formula & functional & remark & log10 of the high-pressure rate constant in s⁻¹ (200 °C) & log10 of the high-pressure rate constant in s⁻¹ (300 °C) & log10 of the high-pressure rate constant in s⁻¹ (400 °C) \\
\hline
gas-phase reaction Ti(nPr)Cl3 → TiHCl3 + propene & transition-state theory on ωB97M-V//PBE0-D3(BJ) & not checked against measurements; the saddle lies below the separated products & -1.0 & 1.5 & 3.3 \\
gas-phase reaction Ta(NtBu)H(NMe2)2 → Ta(NtBu)(NMe2) + HNMe2 & transition-state theory on PBE0-D3(BJ) & not checked against measurements; the saddle lies below the separated products & -18.5 & -12.0 & -7.5 \\
gas-phase reaction PH2(iBu) → PH + isobutane & transition-state theory on CCSD(T)//PBE0-D3(BJ) & not checked against measurements; the products need a change of spin & -14.8 & -9.8 & -6.3 \\
the gas-phase reaction ZnH(NEtMe) → ZnH2 + MeN=CHMe & transition-state theory on CCSD(T)//PBE0-D3(BJ) & not checked against measurements & -4.6 & -1.4 & 0.9 \\
gas-phase reaction Sn(iBu)Cl3 → SnHCl3 + Me2C=CH2 & transition-state theory on ωB97M-V//PBE0-D3(BJ) & not checked against measurements & -16.6 & -11.4 & -7.7 \\
gas-phase reaction SeH(OtBu) → Se + tBuOH & transition-state theory on ωB97M-V//PBE0-D3(BJ) & not checked against measurements; the products need a change of spin & -5.6 & -2.3 & 0.0 \\
gas-phase reaction HfCl3(NHiPr) → HfCl3(NH2) + propene & transition-state theory on r2SCAN-D4//PBE0-D3(BJ) & not checked against measurements & -15.6 & -10.4 & -6.6 \\
the gas-phase reaction Zr(NMe2)3(NEtMe) → ZrH(NMe2)3 + MeN=CHMe & transition-state theory on ωB97M-V//PBE0-D3(BJ) & not checked against measurements; the saddle lies below the separated products & -4.7 & -1.6 & 0.6 \\
the gas-phase reaction SiH3(OMe) → SiH4 + HCHO & transition-state theory on r2SCAN-D4//PBE0-D3(BJ) & not checked against measurements & -19.9 & -14.2 & -10.1 \\
gas-phase reaction Al(tBu)3 → AlH(tBu)2 + Me2C=CH2 & transition-state theory on PBE0-D3(BJ) & not checked against measurements & -0.1 & 2.2 & 3.9 \\
the gas-phase reaction Sn(NEt2)2 → SnH(NEt2) + EtN=CHMe & transition-state theory on CCSD(T)//PBE0-D3(BJ) & not checked against measurements & -0.7 & 1.8 & 3.5 \\
gas-phase reaction ZnH(iPr) → ZnH2 + propene & transition-state theory on CCSD(T)//PBE0-D3(BJ) & not checked against measurements & -7.1 & -3.5 & -1.0 \\
gas-phase reaction Hf(NHMe)(NMe2)3 → HfH(NMe2)3 + HN=CH2 & transition-state theory on ωB97M(2)//PBE0-D3(BJ) & not checked against measurements; the saddle lies below the separated products & -7.6 & -4.1 & -1.6 \\
gas-phase reaction InMe2(NEtMe) → InHMe2 + MeN=CHMe & transition-state theory on r2SCAN-D4//PBE0-D3(BJ) & not checked against measurements & -0.1 & 2.2 & 3.8 \\
gas-phase reaction BCl2(NiPr2) → BCl2(NHiPr) + propene & transition-state theory on ωB97M-V//PBE0-D3(BJ) & not checked against measurements & -20.3 & -14.3 & -10.0 \\
the gas-phase reaction SiH3Me → SiHMe + H2 & transition-state theory on PBE0-D3(BJ) & not checked against measurements; the saddle lies below the separated products & -12.9 & -8.2 & -4.8 \\
the gas-phase reaction Sn(NMe2)2 → SnH(NMe2) + MeN=CH2 & transition-state theory on ωB97M(2)//PBE0-D3(BJ) & not checked against measurements & -2.7 & 0.1 & 2.1 \\
the gas-phase reaction Sn(NiPr2)4 → SnH(NiPr2)3 + iPrN=CMe2 & transition-state theory on r2SCAN-D4//PBE0-D3(BJ) & not checked against measurements & -11.0 & -6.7 & -3.7 \\
the gas-phase reaction SiH3(NMe2) → SiH(NMe2) + H2 & transition-state theory on ωB97M-V//PBE0-D3(BJ) & not checked against measurements & -14.8 & -9.8 & -6.3 \\
gas-phase reaction NbH(OEt)4 → Nb(OEt)3 + EtOH & transition-state theory on r2SCAN-D4//PBE0-D3(BJ) & not checked against measurements; the saddle lies below the separated products & -9.1 & -5.1 & -2.3 \\
the gas-phase reaction SbH2(NH2) → SbH + NH3 & transition-state theory on ωB97M-V//PBE0-D3(BJ) & not checked against measurements; the products need a change of spin & -8.2 & -4.4 & -1.7 \\
the gas-phase reaction SiH2(NMe2)2 → Si(NMe2)2 + H2 & transition-state theory on CCSD(T)//PBE0-D3(BJ) & not checked against measurements & -19.9 & -14.0 & -9.9 \\
gas-phase reaction SiH3Br → SiH2 + HBr & transition-state theory on ωB97M-V//PBE0-D3(BJ) & not checked against measurements; the saddle lies below the separated products & -17.4 & -11.7 & -7.8 \\
gas-phase reaction Hf(NEt2)4 → HfH(NEt2)3 + EtN=CHMe & transition-state theory on r2SCAN-D4//PBE0-D3(BJ) & not checked against measurements; the saddle lies below the separated products & -5.1 & -1.9 & 0.3 \\